Simulation summary

formula	symmetry	case	functional	remark	result	experiment
Ni3Pt2Mn	No. 47	pressure: 4 GPa	DFT-PBEsol	-	volume 12.1 Å³/atom	-
In2CdSiO6	No. 146	+4.5% strain along [0001], no Poisson relaxation	rMS-RPBEl	-	effective mass of electrons 0.19 m_e	-
Ga2CoIr2FeZr2	No. 115	-	hybrid DFT (HSE06)	-	C13 146.3 GPa; C33 291.5 GPa; C44 115.7 GPa; largest local magnetic moment (spin contribution) 1.656 Bohr magnetons; ν_H 0.288; polycrystalline longitudinal sound velocity 5.327 km s⁻¹	-
CdSc2SnO6	R3	-	DFT (r2SCAN)	-	calculated lowest direct bandgap 3.306 eV	-
MnCo4Fe	No. 191	-	PET-OMat-S (machine-learned potential)	-	softest optical mode frequency at q = 0 (negative if unstable) 79.38 cm^-1	-
Ti2ReS3Se3	Cm	-	r2SCAN+rVV10	-	density of states N(E) averaged over approximately E_F ± 0.2 eV 0.217 states/eV per atom	-
ordered Cd0.75Hg0.25Se0.25Te0.75	No. 156	-	DFT-PBEsol	-	softest optical mode frequency at q = 0 (negative if unstable) 20.08 cm^-1	-
PtZrGe4	No. 10	-	PET-OMat-S (machine-learned potential)	without LO-TO splitting	highest optical phonon frequency at Γ 219 cm^-1	-
inverse Heusler AlCoMn2	No. 216	-	DFT-PBEsol	doubtful	volume 11.3 Å³/atom	-
cubic BaTiO3	Pm-3m	-	HISS	-	calculated lowest direct bandgap 4.039 eV	band gap = 3.41 eV (thermal gap from high-temperature equilibrium conductivity (above 600 C), conductivity minimum vs PO2)
Sr2Zn3Ga4Pb	P-4m2	-0.8% uniaxial strain along [110]	WC	-	density of states N(E) averaged over approximately E_F ± 0.2 eV 0.334 states/eV per atom	-
Sn4TlCa	No. 71	-	PET-OMat-S (machine-learned potential)	doubtful: it relaxed to a cell whose proportions differ from the given one's by over 8%	G_H 11.96 GPa; Hill-averaged Young's modulus 32.51 GPa; ν_H 0.359; polycrystalline longitudinal sound velocity 2.808 km s⁻¹; isotropic aggregate V_S 1.317 km s⁻¹; θ_D^el 143.9 K	-
NiPd2CoSi4	No. 6	biaxial ε_∥ = -2%, (001) plane	DFT-PBEsol	-	density of states N(E) averaged over approximately E_F ± 0.4 eV 0.280 states/eV per atom; total energy per atom referenced to zero strain 11.63 meV per atom; mean in-plane stress (negative in compression) -7.159 GPa	-
CrFe2Ni5	I4/mmm	-	PBEsol+SOC	doubtful	magnetization M 0.65 μB/atom	-
GaScYLaC	No. 47	biaxial ε_∥ = -0.8%, (001) plane	DFT-PBEsol	-	density of states N(E) averaged over approximately E_F ± 0.4 eV 0.554 states/eV per atom; total energy per atom referenced to zero strain 1.631 meV per atom; mean in-plane stress (negative in compression) -1.253 GPa	-
LiAg2TaSe4	I-4	-3% uniaxial strain along [100]	PET-OMat-S+D3(BJ) (machine-learned potential)	-	total energy per atom referenced to zero strain 1.379 meV per atom; longitudinal stress in uniaxial tension (+) or compression (−) -0.582 GPa	-
ordered Zn0.4Cd0.6Se0.6Te0.4	No. 160	-	SevenNet-0 (machine-learned potential)	without LO-TO splitting	highest optical phonon frequency at Γ 201 cm^-1	-
WPt4	I4/m	-	rSCAN	doubtful: it includes the strain energy of another functional's geometry	formation energy per atom -0.27 eV atom⁻¹	-
CuHg7	No. 65	-	hybrid DFT (HSE06)	-	formation energy per atom 0.04 eV atom⁻¹	-
LaLi2KBr6	No. 146	-	MGGAC	doubtful	hole conductivity effective mass (directional harmonic mean) 3.629 m_e	-
ScHf2N	No. 194	biaxial ε_∥ = -1.5%, (10-10) plane	DFT-PBEsol	-	calculated energy gap 0.00 eV	-
ordered Mg0.5Cd0.5S	No. 26	-	DFT (r2SCAN)	-	volume 24.0 Å³/atom	-
Pb2ZnGe2O7	P-421m	on the lattice of Ca2ZnGe2O7	DFT (r2SCAN)	-	hole conductivity effective mass (directional harmonic mean) 2.807 m_e	-
Mn2FeCoNi2	P3m1	-	DFT (r2SCAN)	-	magnetization M 2.25 μB/atom	-
Lu3Co2Zn	P4/mmm	-	DFT-PBEsol	-	unit-cell parameter a 3.243 Å; c lattice constant 10.12 Å; density 11.05 g/cc; mean distance to the closest neighbouring atom 2.803 Å	-
ordered Mg0.5Zn0.375Cd0.125Se	No. 5	-	hybrid DFT (HSE06)	-	effective mass of electrons 0.17 m_e	-
Al6Zn6ScY2	No. 69	ε_[001] = +2.4%, uniaxial	hybrid DFT (HSE06)	-	volume 18.4 Å³/atom	-
Fe6GaCd	P4/mmm	-	r2SCAN+SOC	-	calculated energy gap 0.00 eV	-
Fe	Fm-3m	-	AM05	doubtful	magnetization M 0.33 μB/atom	Fe (cubic): saturation moment per atom = 2.22 μB (low temperature)
GaZnAsS	No. 160	biaxial ε_∥ = +1.6%, (0001) plane	r2SCAN+D3(BJ)-ATM	-	total energy per atom referenced to zero strain 5.568 meV per atom; mean in-plane stress (negative in compression) 2.576 GPa	-
ordered Mg0.25Cd0.5Zn0.25Te	No. 160	-	DFT (r2SCAN)	doubtful: it includes the strain energy of another functional's geometry	formation energy per atom -0.67 eV atom⁻¹	-
Sn2FeC6P6	No. 162	-	r2SCAN+rVV10	-	G_H 10.99 GPa; Hill-averaged Young's modulus 29.14 GPa; ν_H 0.326; polycrystalline longitudinal sound velocity 3.824 km s⁻¹; isotropic aggregate V_S 1.944 km s⁻¹	-